Calculated properties

According to LDA, polar orthorhombic (Pca21) Hf0.5Zr0.5O2 with Mg on 3.12% of the cation sites and compensating vacancies on 1.56% of the O sites ((001) film at -2% biaxial strain, one quasi-random Zr16Hf15MgO63 cell, single domain, axis 1 the long one and 3 along the polarization as counted from fluorite) (remark: not checked against measurements; functionals disagree widely) has an e33 of -0.81 C/m2.
At the r2SCAN level, the polar Pca2₁ phase of Hf0.5Zr0.5O2 with 6.25 cat.% Ge (zero stress, single Hf15Zr15Ge2O64 SQS, single domain, axis 1 ∥ long axis, axis 3 ∥ P (fluorite reference)) (remark: not checked against measurements) shows an e33 of -1.75 C/m2, an e31 of -2.86 C/m2, an e32 of -1.84 C/m2, an e15 of -0.56 C/m2 and an e24 of 0.85 C/m2.
According to r2SCAN+rVV10, the polar Pca2₁ phase of HfO2 with 3.12 cat.% Sn (zero stress, single Hf31SnO64 SQS, single domain, axis 1 ∥ long axis, axis 3 ∥ P (fluorite reference)) (remark: not checked against measurements) has an e33 of -1.49 C/m2, an e31 of -1.75 C/m2, an e32 of -1.49 C/m2, an e15 of -0.27 C/m2 and an e24 of 0.60 C/m2.
According to HSE06, Ca,O-codoped wurtzite Al0.67Sc0.33N with 8.33% of the cation sites occupied by Ca and 8.33% of the anion sites by O (σ = 0, monodomain, single SQS configuration, Al28Sc16Ca4N44O4) (remark: not checked against measurements) has an e33 of 2.39 C/m2, an e31 of -0.71 C/m2, an e15 of -0.30 C/m2 and a substrate-clamped piezoelectric coefficient (e31,f) of -2.26 C/m2.